DFT results

SevenNet-l3i5 (machine-learned potential) run on monoclinic LuSc2Sn3O6 (C2/m) finished: formation energy from the elements = -2.5 eV per atom
PET-OMAD-S (machine-learned potential) run on GaAl3N4 (Pm) finished: Debye temperature from elastic constants = 785.3 K
LDA run on CuPtAl2 (Pmmm), on the lattice of IrPtAl2 finished: average DOS within approximately ±0.2 eV of the Fermi level = 0.323 states/eV per atom, average v_F = 7.470 10⁵ m/s
PET-OMAD-S (machine-learned potential) run on rhombohedral In4BP2Sb3 (R3m) finished: compression modulus = 54 GPa